Simulation summary

Task: estimate the DFT (r2SCAN) result for orthorhombic NZr3 [Cmcm, orthorhombic].
Answer: calculated density 6.36 g/cm3, ΔE vs. competing phases 125 meV atom⁻¹, E_coh per atom 6.38 eV atom⁻¹ and DOS at E_F 0.87 per eV per atom

Task: estimate the DFT (r2SCAN) result for the (201) surface of Pd4Cu3 [C2/m].
Answer: work function 4.95 eV

Q: What does DFT (r2SCAN) give for CaMn4Al8 [I4/mmm]?
A: The mean energy for a set of vacant lattice sites is 1.54 eV.

Task: estimate the r2SCAN+rVV10 result for Y6Co2In [Immm].
Answer: B_0 55 GPa

Q: What does r2SCAN+rVV10 give for tetragonal AgCdCuS4Si (001) [I-4, tetragonal] (remark: may be polar)?
A: The surface energy is 1.31 J m-2.

Q: What does DFT (r2SCAN) give for D03 AlFe3 (210)?
A: The work function is 4.31 eV.

Task: estimate the HSE06 with spin-orbit coupling result for monoclinic Ag2Ga2S3Se [C2, monoclinic].
Answer: calculated band gap 2.02 eV

Q: What does DFT (r2SCAN) give for triclinic BiMoO4 [P-1, triclinic]?
A: The formation energy per atom is -1.77 eV atom⁻¹.